Calculated properties

OsO₄ (space group I4̄2m), at p = 6 GPa | rVV10 (remark: without LO-TO splitting) | top optical phonon 974 cm-1
TaNb₄Mo (space group Cmmm), uniaxial [100] strain of +1% | r²SCAN | density of states within about 0.2 eV of the Fermi level 1.166 states/eV per atom | energy relative to the unstrained cell 1.042 meV/atom | uniaxial stress, positive in tension 1.794 GPa
La₄Sc (space group R3̄m), at p = 1 GPa | PBEsol (remark: without LO-TO splitting) | top optical phonon 153 cm-1
Hg4SiGe3Te4 (space group P3m1) | HSE06 (remark: doubtful: it includes the strain energy of another functional's geometry) | energy of mixing from HgGeTe and HgSiTe in the P3m1 structure 0.135 meV/atom
Ta₂S₅ (space group C2/c) | r²SCAN (remark: without LO-TO splitting) | top optical phonon 462 cm-1
ScBiSbInO₆ (space group R3) | r²SCAN | mean electronic relative permittivity 4.590 | long-wavelength refractive index (mean over directions) 2.142 | birefringence (extraordinary less ordinary index) -0.087
TiCo4Cu3 (space group I4/mmm), on the lattice of TiCo4Al3 | PET-OMat-S (machine-learned potential) | lowest optical phonon at the zone centre (negative if imaginary) 29.07 cm⁻¹
ScInSb₂Se₆ (space group Pm) | PET-OMat-S+D3(BJ) (machine-learned potential) | bulk modulus 36 GPa
Sc₄Au₃In (space group R3̄m), +2% isotropic strain within the (101̄0) plane | LDA | volume 19 Å³/atom
Zn2PN3 (space group Cmc21), +2% biaxial strain in the (010) plane, other dimensions held | PBEsol | lowest optical phonon at the zone centre (negative if imaginary) 123.8 cm⁻¹ | mean electronic relative permittivity 5.561 | long-wavelength refractive index (mean over directions) 2.358
TaAu (space group P4/mmm) | rMS-RPBEl | density of states within about 0.2 eV of the Fermi level 0.647 states/eV per atom | mean Fermi velocity 6.452 10⁵ m/s
Ag₂CdSiSSe₃ (space group Cm), +1% isotropic strain within the (001) plane | r²SCAN (remark: without LO-TO splitting) | top optical phonon 468 cm-1